Si(100)-(2×1), with one NH2 and one H on each dimer, and every NH2 on the same side of the row, Cl atom (bonded to Si; one of 2 alike) of intact adsorbed SiHCl3, coverage 0.85 per nm² by HSE06 ΔSCF on r2SCAN+rVV10 geometries (remark: its lab check passed, but had no case like this) → Cl 2p3/2 binding energy (referenced to the vacuum level of the adsorbate-free surface, calibrated to one measured line) 203.81 eV
a-Al2O3 (7.2 OH/nm²), Cl atom (bonded to Ta; accepting an H bond from O; one of 4 alike) of intact adsorbed TaCl5, surface coverage 0.90 nm⁻² by HSE06 ΔSCF on r2SCAN+rVV10 geometries (remark: its lab check passed, but had no case like this; one small patch, and a learned potential made the glass; the surface is metastable, as it has a lower form; a bond of the surface opens) → Cl 2p3/2 binding energy (referenced to the vacuum level of the adsorbate-free surface, calibrated to one measured line) 203.27 eV
clean m-ZrO2(-111), Cl atom (bonded to Hf, and to 2 Zr of the surface) of intact adsorbed HfCl4, surface coverage 0.75 nm⁻² by PBEsol ΔSCF on r2SCAN+rVV10 geometries (remark: its lab check passed, but had no case like this; partly dissociated, with a bond stretched by over 18%) → Cl 2p3/2 binding energy (referenced to the vacuum level of the adsorbate-free surface, calibrated to one measured line) 203.66 eV
bare Rh(111), Cl atom (in ClIn; bonded to In) of reacted InCl3 (split into ClIn (on Rh) and 2 × Cl (on Rh)), coverage 1.01 per nm² by r2SCAN ΔSCF on r2SCAN+rVV10 geometries (remark: its lab check passed, but had no case like this; other products may be lower; a charge-transfer final state, so the main line may lie higher) → Cl 2p3/2 core-level binding energy relative to EF (calibrated against one experimental peak) 197.96 eV
Ru(0001), with a full layer of H in fcc hollows, Cl atom (bonded to 3 Ru of the surface) of adsorbed atomic Cl, coverage 0.99 per nm² by RPBE ΔSCF on r2SCAN+rVV10 geometries → Cl 2p3/2 core-level binding energy relative to EF (calibrated against one experimental peak) 198.46 eV
bare amorphous InGaZnO4, Cl atom (in Cl2HSi; bonded to Si, and to Zn of the surface) of reacted SiHCl3 (split into Cl2HSi (on O and Zn) and Cl (on Ga)), coverage 0.86 per nm² by PBEsol ΔSCF on r2SCAN+rVV10 geometries (remark: its lab check passed, but had no case like this; one small patch, and a learned potential made the glass; other products may be lower) → Cl 2p3/2 binding energy (referenced to the vacuum level of the adsorbate-free surface, calibrated to one measured line) 206.17 eV
(110) surface of molybdenum with a 2×1 superstructure of oxygen in threefold hollows at half-monolayer coverage, Cl atom (in C3H7Cl2Si; bonded to Si; one of 2 alike) of reacted Si(nPr)Cl3 (split into C3H7Cl2Si (on O) and Cl (on Mo)), surface coverage 0.89 nm⁻² by PBEsol ΔSCF on r2SCAN+rVV10 geometries (remark: its lab check passed, but had no case like this; other products may be lower) → Cl 2p3/2 core-level binding energy relative to EF (calibrated against one experimental peak) 200.03 eV
(101) face of alpha-cristobalite SiO2 carrying 4.9 hydroxyls per square nanometre as single silanols, Cl atom (in ClH2Si; bonded to Si; accepting an H bond from O) of the adsorbed product of the step O-SiMe3* + SiH2Cl2 → O-SiH2Cl* + SiMe3Cl (earlier: SiMe3(NMe2) binds at O-H and loses NMe2 as HNMe2), surface coverage 0.61 nm⁻² by r2SCAN ΔSCF on r2SCAN+rVV10 geometries (remark: its lab check passed, but had no case like this; the product may have lower forms) → Cl 2p3/2 binding energy (referenced to the vacuum level of the adsorbate-free surface, calibrated to one measured line) 205.96 eV
a-HfO2 (6.7 OH/nm²), Cl atom (bonded to B; accepting an H bond from O; one of 2 alike) of intact adsorbed BCl3, surface coverage 0.84 nm⁻² by HSE06 ΔSCF on r2SCAN+rVV10 geometries (remark: its lab check passed, but had no case like this; one small patch, and a learned potential made the glass; a bond of the surface opens) → Cl 2p3/2 binding energy (referenced to the vacuum level of the adsorbate-free surface, calibrated to one measured line) 203.98 eV
clean Ir(111) surface, Cl atom (bonded to 3 Ir of the surface) of reacted GeCl4 (split into Cl3Ge (on Ir) and Cl (on Ir)), surface coverage 0.98 nm⁻² by RPBE ΔSCF on r2SCAN+rVV10 geometries (remark: its lab check passed, but had no case like this; other products may be lower) → Cl 2p3/2 core-level binding energy relative to EF (calibrated against one experimental peak) 198.84 eV
clean W(110) surface, Cl atom (bonded to 3 W of the surface; one of 3 alike) of reacted MoCl5 (split into Cl2Mo (on W) and 3 × Cl (on W)), surface coverage 0.88 nm⁻² by PBEsol ΔSCF on r2SCAN+rVV10 geometries (remark: its lab check passed, but had no case like this; other products may be lower) → Cl 2p3/2 core-level binding energy relative to EF (calibrated against one experimental peak) 199.53 eV
bare RuAl(110), Cl atom (bonded to Mo, and to Ru of the surface) of intact adsorbed MoO2Cl2, coverage 1.00 per nm² by PBEsol ΔSCF on r2SCAN+rVV10 geometries (remark: its lab check passed, but had no case like this; partly dissociated, with a bond stretched by over 18%; at best metastable, as a reacted form is lower) → Cl 2p3/2 core-level binding energy relative to EF (calibrated against one experimental peak) 199.00 eV